DFT results

polar orthorhombic HfO2 containing Si on 3.12% of cation sites and uncompensated V_O on 1.56% of O sites, fully relaxed, one Hf31SiO63 special quasirandom structure (SQS), single-domain, x_1 along the long axis and x_3 along P, with P referenced to fluorite
functional: r2SCAN+rVV10
frozen-ion piezoelectric stress coefficient e33: 0.59 C/m2
e33 (internal-strain contribution): -2.10 C/m2
clamped-ion elastic stiffness C33: 453 GPa

nitrogen incorporated in place of oxygen in an amorphous In-Zn-O network (In-to-Zn ratio of 1 to 5), at an O site with original bond lengths of 1.96, 1.98 and 2.00 Å (Zn–O) and 2.23 Å (In–O)
functional: HSE
remark: a learned potential made the glass; not checked against measurements, and a related check on crystals missed; a single hole may be bound too weakly; one site in one model
effective correlation energy U: 0.35 eV

(10-14) facet of MgCl2, reaction Mg(NH2)* + Cl* + NH3(g) → Mg(NH2)2* + HCl(g) at a top Mg atom (originally bonded to 5 Cl), lateral cell area of 1.56 nm²
functional: rev-vdW-DF2//r2SCAN+rVV10
remark: not checked against measurements
reaction energy of the ligand's uptake: 0.99 eV

hexagonal Ru [P6_3/mmc], randomly placed interstitial B atoms, mean over directions with stationary atoms, 6.2 defects for every 100 sites of the host lattice
functional: PBEsol + Kubo-Greenwood
remark: not checked against measurements
residual resistivity ρ0: 17.9 μΩ cm
residual electrical resistivity normalized by defect concentration: 2.9 μΩ cm per % of sites

Y,Si-codoped polar orthorhombic (Pca2_1) HfO2 with Y on 12.5% and Si on 6.25% of the cation sites and compensating vacancies on 3.12% of the O sites, fully relaxed, one Hf26Y4Si2O62 special quasirandom structure (SQS), single-domain, x_1 along the long axis and x_3 along P, with P referenced to fluorite
functional: LDA
remark: not checked against measurements
e31: -1.42 C/m2
e32: -1.41 C/m2
e15: -0.01 C/m2
e24: 0.77 C/m2

OH adsorbed on Al-terminated θ-CuAl2(001), simulation cell of 1.46 nm² in the surface plane
functional: RPBE//rev-vdW-DF2
remark: not checked against measurements; the surface itself rearranges; at best metastable in rev-vdW-DF2; may be far too high, as forms that rebuild the surface were set aside
E_form per adsorbate (mean, 16.4 nm⁻², reference states H2O(g), H2(g)): -0.84 eV

monoclinic HfO2(010) between W(110) electrodes with 5.6 more O per nm², O atom (bonded to 1 Al at 1.89 Å, 1 W at 2.01 Å and 1 Hf at 2.09 Å; bonded to the added Al; 2.0 Å into the monoclinic HfO2(010) from the electrode's outer plane) at Al on Hf's site (3.0 Å into the monoclinic HfO2(010) from the electrode's outer plane) in a stack
functional: r2SCAN ΔSCF
remark: atoms' shifts narrowly missed their lab check; one small model of the interface; the oxide's binding energies are probably too high
O 1s core-level binding energy referenced to EF and calibrated against one experimental peak: 530.09 eV

α-cristobalite SiO2 (101) with silanol number αOH = 4.9 nm⁻² (single silanols), C atom (in C9H17N2O3Zr; bonded to 3 H and N; one of 3 alike) of the adsorbed product of the step O-Zr(C5H5)(NMe2)2* + O3 → O-Zr(C5H5)(NMe2)(NMeCH2-OOOH)* (earlier: ZrCp(NMe2)3 binds at O-H and loses NMe2 as HNMe2), surface coverage 0.61 nm⁻²
functional: r2SCAN on r2SCAN+rVV10 geometries
remark: the product may have lower forms
atoms-in-molecules (AIM) charge on C in the ground state: 0.35 e
final-state Bader charge of C, including the core-hole charge: -0.79 e
ΔN_Bader of the adsorbate (core-hole state minus ground state, overestimates charge transfer): 0.11
max–min spread in initial-state C 1s chemical shifts among like atoms: 0.14 eV

amorphous SiOCN with 11 at.% H (Si40O40N18C10H14 model), reaction Si-O + H2 → Si-H + H-O of one molecule with one Si-O bond, for one 1.67 Å Si–O bond selected for low transition-state energy, attacked Si coordinated by 3 O and 1 C, leaving O by 2 Si, Si–O–Si angle 158°
functional: rev-vdW-DF2 on r2SCAN+rVV10 geometries
remark: not checked against measurements; the glass is a bond-switching model
energy of the pre-reaction complex relative to the gas-phase molecule and the bare glass: -0.13 eV

clean monoclinic ZrO2(-111) slab, surface O atom (bonded to O and 3 Zr; 2.5 Å below the adsorbate-free surface's top heavy atom; O-O 1.48 Å, O-Zr 2.20 to 2.68 Å) beside reacted F2 (split into 2 × F (on Zr)), surface coverage 0.75 nm⁻²
functional: HSE06 ΔSCF on r2SCAN+rVV10 geometries
remark: its lab check passed, but had no case like this; other products may be lower; less sure, as electrons probably drifted into a level that the hole pulls down
O 1s core-level binding energy (CLBE, from the surface's pre-adsorption vacuum level, aligned to one measured peak): 537.47 eV
oxygen 1s core-electron binding energy shift (ΔCEBE) from the same level in the substrate: 2.29 eV

R-stacked bilayer WSe2 sliding from the AbA BcB to the AbA CaC configuration, at 4 GPa vertical pressure, sites listed from the bottom up, capitals for anions
functional: optB86b-vdW
remark: not checked against measurements; sensitive to the choice of valence shells
FK-model line energy of a shear stacking boundary: 1.500 eV/nm
γDW (tensile, Frenkel-Kontorova): 2.344 eV/nm
tensile soliton width (Frenkel-Kontorova model): 4.03 nm

2D In2Se3 (monolayer, structure type α-In2Se3), +2% equibiaxial strain, relaxation seeded with a polar structure, top/bottom metal coordination 6/4
functional: LDA
remark: not checked against measurements
valence band edge Ev relative to the vacuum above the top surface: -6.599 eV
CB edge position vs. top vacuum level: -5.917 eV

[Cr(C2H6O7P2)(H2O)4]+ in aqueous media, octahedral, quartet, ligand bound by 2 phosphoryl O, protonated at alcohol O and phosphoryl O ×2; ligand, in any protonation state: 1-hydroxyethane-1,1-diphosphonate
functional: B3LYP-D4/C-PCM with no outer waters
shortest bond length from Cr to the ligand's phosphoryl O: 1.915 Å
longest bond length from Cr to the ligand's phosphoryl O: 1.926 Å
shortest Cr–Ow bond distance: 2.015 Å
Cr–H2O bond length (max): 2.044 Å

SnO2(110) (rutile, clean surface), Cl atom (in ClMoO2; bonded to Mo, and to Sn of the surface) of the adsorbed product of the step MoO2Cl2 → MoO2Cl* + Cl*, surface coverage 0.78 nm⁻²
functional: PBEsol ΔSCF on r2SCAN+rVV10 geometries
remark: not checked against measurements; the product may have lower forms
Cl 2p3/2 binding energy minus that of Cl bonded to Mo in gaseous MoO2Cl2: -1.23 eV

CH3CH2C(O)CCHCCHCH adsorbed on Mo(110)
functional: r2SCAN+rVV10//rev-vdW-DF2
remark: the same calculation in rev-vdW-DF2 missed its lab check
formation energy (gas-phase references: CH4, H2O, H2): 5.49 eV

SiC [P63mc], recoiling Si atom, 4H polytype, on one of the polytype's inequivalent sites, bonded to 4 C, 192-atom cell at 0 K, kicked about 3° off [10-10], 17° from pointing at a bonded neighbour, on a line that passes 0.5 Å from the C atom 1.8 Å ahead, one trajectory after a recoil of 27.1 eV
functional: r2SCAN molecular dynamics
residual C vacancy count: 1
residual Si vacancy count: 0.00
number of surviving interstitials, off-site atoms and antisites: 2
like-atom replacement count: 0.00
final distance of the primary recoil atom from its original lattice site: 0.2 Å

a free-standing (-111) film of 6 cation layers cut from monoclinic (P21/c) ZrO2, bare, doped with 2 Al for Zr and 1 O vacancy per 44 Å² cell, dopants in the outermost cation layer
functional: r2SCAN+rVV10
remark: not checked against measurements
dopant solution energy with corundum Al2O3 and monoclinic ZrO2 as reservoirs: 0.898 eV per Al
vacuum-level offset of the doped film minus that of the undoped film (dopant-side face relative to the opposite face): 0.11 eV

alpha-Sb2Te3, Mg at an interstitial site
functional: DD-RSH-CAM
remark: a further charge may be stable; a lower state may be missing; this method missed its lab check
maximum stable charge state, q_max: 2 e
lowest charge state that is stable: 0.00 e

Ge in place of one Si atom in the top plane of the Mo/Si-terminated tetragonal MoSi2(110) surface
functional: BEEF-vdW on rescaled rev-vdW-DF2 geometries
remark: the same calculation in rev-vdW-DF2 missed its lab check on pure metals
energy to replace one silicon atom with germanium using the elemental solids as reservoirs: 0.29 eV
segregation energy ΔE_seg referenced to a like site 4.5 Å beneath the surface (negative values favour this site): -0.44 eV

amorphous In-Ga-Zn-O (In:Ga:Zn = 2:1:1), O atom (neighbours In at 2.09 Å (which has 5 O), In at 2.13 Å (4 O), In at 2.29 Å (6 O), In at 2.30 Å (6 O); 2.55 Å from the defect) at an O vacancy (charge +2; the missing O was bonded to 3 In; nearest metals In at 2.2 Å, In at 2.5 Å, Ga at 2.7 Å, Zn at 2.7 Å and Zn at 2.8 Å)
functional: r²SCAN
remark: such values missed their lab check; a learned potential made the glass; includes a lasting rearrangement of the glass
C_Q(¹⁷O): -2.34 MHz
quadrupolar asymmetry: 0.52

tetragonal TiBaO3 [P4mm], substitutional Cl impurity at the O site, site 1b, first coordination shell 2 × Ti, average site–Ti distance 2.05 Å
functional: r2SCAN with HSE06 band edges + a hydrogenic model with r2SCAN's band mass
remark: the perfect host is probably unstable at 0 K; the host's gap is unsure; this method missed its lab check
(+1/0) charge transition level above the VBM: 3.31 eV
(+1/0) charge transition level below the CBM: 0.00 eV

clean (0001) face of Al2O3 in the alpha phase, surface Al atom (bonded to 6 O; 0.7 Å below the adsorbate-free surface's top heavy atom) beside reacted SiCl4 (split into Cl3Si (on Al and O) and Cl (on Al)), surface coverage 0.73 nm⁻²
functional: r2SCAN ΔSCF on r2SCAN+rVV10 geometries
remark: its lab check passed, but had no case like this; other products may be lower
aluminum 2p3/2 core-electron binding energy shift (ΔCEBE) from the same level in the substrate: 0.17 eV
initial-state contribution to the substrate-referenced aluminum 2p3/2 binding-energy shift: 0.07 eV
final-state (screening) contribution to the Al 2p3/2 binding energy shift from the substrate line: 0.10 eV

gas-phase reaction Si(nPr)(OMe)3 + H2O → Si(OH)(OMe)3 + C3H8
functional: ωB97M-V//PBE0-D3(BJ)
heat of reaction at 298 K (ΔH, negative if exothermic): -111.1 kJ mol⁻¹
reaction Gibbs free energy at 298 K and 1 bar: -116 kJ mol⁻¹
reaction Gibbs free energy at 500 K and 1 bar: -121 kJ mol⁻¹
reaction Gibbs free energy at 700 K and 1 bar: -126 kJ mol⁻¹

gaseous CHF2CF2CH2F, name: 1,1,2,2,3-pentafluoropropane
functional: ωB97M-V//ωB97X-D3(BJ)
cation relaxation energy (E_relaxed − E_neutral geometry): -1.06 eV

low-density amorphous InGaZnO4 (4.75 g/cm³), O atom (of a hydroxyl; neighbours Ga at 1.92 Å (which has 4 O), Ga at 1.96 Å (4 O); H at 0.967 Å; 0.97 Å from the defect) at an O vacancy holding two H (charge +2; as one H on metal and a hydroxyl; the missing O was bonded to 2 In and 1 Ga; nearest metals Ga at 1.7 Å, In at 2.0 Å, In at 2.4 Å, Ga at 3.3 Å and Zn at 3.8 Å)
functional: HSE06 ΔSCF on r2SCAN geometries
remark: a learned potential made the glass; without the cell's charged background, about 0.2 eV higher per unit of positive charge
O 1s core-level shift (CLS) from the mean O binding energy in the pristine film: 2.56 eV

bare Rh(111) slab, surface Rh atom (bonded to 9 Rh, and to S of the adsorbate; 0.1 Å above the adsorbate-free surface's top heavy atom) beside intact adsorbed thiophene, surface coverage 1.01 nm⁻²
functional: r2SCAN on r2SCAN+rVV10 geometries
remark: at best metastable, as a reacted form is lower
atoms-in-molecules (AIM) charge on Rh in the ground state: 0.01 e
final-state Bader charge of Rh, including the core-hole charge: -0.10 e

silyl-transfer reaction SiCl4 + SiH4 → SiH3SiCl3 + HCl in the gas phase
functional: r2SCAN-D4//ωB97X-D3(BJ)
remark: not checked against measurements
activation enthalpy at 298 K relative to the separated reactants on the singlet surface: 244.3 kJ mol⁻¹

ZrO2:Ce (Pca2₁, Ce on 12.5% of cation sites), (111) film, 0% biaxial strain, Zr28Ce4O64 SQS cell, single domain, axis 1 = long axis, axis 3 ∥ P (fluorite reference)
functional: r2SCAN+rVV10
frozen-ion piezoelectric stress coefficient e33: 0.65 C/m2
e33 (internal-strain contribution): -2.40 C/m2
clamped-ion elastic stiffness C33: 411 GPa

Sb substituting for Si at the Σ5 (310)[001] symmetric tilt grain boundary in fluorite NiSi2, substituting for Si 1.1 Å from the boundary plane, one solute atom per 0.92 nm²
functional: r²SCAN
remark: not checked against measurements
solute segregation energy, referenced to a substitutional site in bulk NiSi2 (negative values favour segregation): -1.10 eV

reaction CHCHC* → CHC* + CH* on Al-terminated γ-TiAl(110)
functional: rev-vdW-DF2
breaking C–C bond length in the transition state: 2.00 Å
ν‡ (magnitude of the imaginary frequency, fixed slab): 386 cm^-1
net adsorbate charge at the transition state from Bader analysis: -3.79 e
zero-point energy correction to the forward activation energy: -0.06 eV

zinc-blende SiGe, Ge monovacancy complexed with a Si monovacancy, ordered alloy, defect charge -2, spin state S = 1, approximate point group Cs
functional: PBEsol on HSE06 geometries
remark: not a gapped ground state in this method
total germanium spin population: 1.13 electrons
total silicon spin population: 0.87 electrons

PtPb [P63/mmc], (0001) top surface, current in that plane and perpendicular to [11-20], single crystal with fully diffuse surfaces
functional: r2SCAN + a Boltzmann size-effect model
remark: not checked against measurements; its bulk resistivity comes from a calculation that missed its lab check
thin-film resistivity at 295 K and 5 nm thickness: 22.5 μΩ cm
thin-film resistivity at 295 K and 10 nm thickness: 17.9 μΩ cm
thin-film resistivity at 295 K and 20 nm thickness: 15.7 μΩ cm